## decomposition of CH₃CH₂OH* to CH₃CHOH* + H* on the (0001) surface of ruthenium precovered with ethylbenzene at 1.3 molecules per square nanometer, 1.59 nm² cell, PhEt: ethylbenzene
rev-vdW-DF2 results
remark: this method missed its lab check on clean surfaces' barriers; any barrier to entering the layer is left out
apparent activation energy relative to the gas-phase reactant: 0.09 eV

## the reaction Rh(acac)(cod)* → Rh(CH3C(O)CHC(CH2)O)(cod)* + H* on Rh(111) precovered with 10.2 Si per nm², 1.57 nm² cell, acac: acetylacetonate, cod: 1,5-cyclooctadiene
rev-vdW-DF2 results
remark: this method missed its lab check on clean surfaces' barriers; the barrier may be far too high, as the path may not begin at the reactant's lowest pose; only an estimate, as no saddle converged
apparent activation energy relative to the gas-phase reactant: -2.32 eV

## *CH₂F₂ → *CHF₂ + *H over Ir(211)
RPBE//rev-vdW-DF2 results
apparent activation energy relative to the gas-phase reactant: 0.57 eV

## reaction Cu(hfac)(vtms)* → Cu(hfac)* + vtms* on Al-terminated θ-CuAl2(001) precovered with 5.5 CH3 per nm², 1.83 nm² cell, hfac: hexafluoroacetylacetonate, vtms: vinyltrimethylsilane, SiC5H12
optB88-vdW//rev-vdW-DF2 results
remark: the same calculation in rev-vdW-DF2 missed its lab check on clean surfaces' barriers; the saddle has no imaginary mode on a rigid slab; the surface itself rearranges; the layer rearranges into a higher form than its reference, and a lower one may exist; further bonds break past the saddle
apparent activation energy relative to the gas-phase reactant: -1.44 eV

## *N₂H₄ → *NH₂NH + *H on Mo(110) predosed with chlorine to 8.9 atoms nm⁻², surface cell area 1.12 nm²
rev-vdW-DF2 results
remark: this method missed its lab check on clean surfaces' barriers; the barrier may be too high, as the path starts above the reactants' lowest state; the layer rearranges into a higher form than its reference, and a lower one may exist
apparent activation energy relative to the gas-phase reactant: 0.55 eV
ΔETS relative to the clean surface (gas-phase reference for both): 1.70 eV

## reaction Ti(N(CH3)2)3(Cp)* → Ti(N(CH3)2)2(Cp)* + N(CH3)2* on Si-terminated C49-TiSi2(021) (axes a < c < b)
RPBE//rev-vdW-DF2 results
apparent activation energy relative to the gas-phase reactant: 1.80 eV

## elementary step Mo(PF₃)₆* → Mo(PF₃)₅* + PF₃* over the Si termination of hexagonal MoSi₂(10-11)
RPBE//rev-vdW-DF2 results
apparent activation energy relative to the gas-phase reactant: 1.82 eV

## reaction CoCp2* → Co(cyclo[CCHCHCHCH])(Cp)* + H* on Al/Co-terminated CoAl(110)
rev-vdW-DF2 results
remark: this method missed its lab check
apparent activation energy relative to the gas-phase reactant: -1.28 eV

## reaction AlH2(acac)* → AlH(acac)* + H* on Al/Ir-terminated IrAl(110), acac: acetylacetonate
rev-vdW-DF2 results
remark: this method missed its lab check
apparent activation energy relative to the gas-phase reactant: -3.52 eV

## the reaction SiH3I* → SiH3* + I* on Si/Ti-terminated Ti5Si3(0001)
rev-vdW-DF2 results
remark: this method missed its lab check; the program warned about an electronic state; it probably has a faster way to split
apparent activation energy relative to the gas-phase reactant: -2.44 eV

## Al(CH₃)₃* dissociation to Al(CH₃)₂* and CH₃* on Al–Sc-terminated Al₃Sc(111) with an adlayer of 16.4 Al atoms nm⁻², surface cell area 1.16 nm²
RPBE//rev-vdW-DF2 results
remark: the surface itself rearranges; only an estimate, as no saddle converged; the top lies below the separated reactants or products
apparent activation energy relative to the gas-phase reactant: -0.52 eV
ΔETS relative to the clean surface (gas-phase reference for both): -0.62 eV